Computed values

crystal; symmetry; system; theory; remark; result
GeBiSbTe4; C2/m; -; WC; doubtful: the average over energy may be far from the value at the Fermi level itself, and can even change the other way; DOS within ~0.4 eV of E_F 0.431 states/eV per atom
TiNbSi2; Pmmm; -; PW91; -; V/N 15.4 Å³ per atom
CsK2CrF6; Fm-3m; -; PBE+U; -; net magnetization 0.30 Bohr magnetons per atom
Fe8Co7Ni; P4/mmm; P = 9 GPa; MEAM (force field); -; V/N 11.2 Å³ per atom
Fe3Co4; R-3m; +1.6% [11-20] uniaxial strain; DFT-LDA; -; "unit cell dimension c 40.84 Å; ρ 9.895 g/cc; avg. NN distance r_NN 2.373 Å; minimum first-shell distance around Fe 2.364 Å; longest center-to-vertex distance in the Fe coordination polyhedron 2.421 Å; ⟨ε_⊥⟩ -0.359 %"
CuBiOTe; P4/nmm; +1% biaxial strain in the (001) plane, other dimensions held; PET-OMat-S (machine-learned potential); -; "E(ε) − E(0) 1.998 meV atom⁻¹; mean biaxial stress (tension positive) 1.582 GPa"
cubic PbTiO3; Pm-3m; started as Pmmm; DFT (PBEsol); -; theoretical direct gap E_g,dir 1.607 eV
rubidium hydride; Fm-3m; lattice fixed to that of CsH; r2SCAN meta-GGA; -; "Poisson's ratio ν_H in the Hill approximation 0.107; isotropic aggregate V_P 2.490 km s⁻¹; transverse sound velocity v_t of the polycrystalline aggregate 1.652 km s⁻¹; Debye temperature Θ_D from the average sound velocity 168.5 K"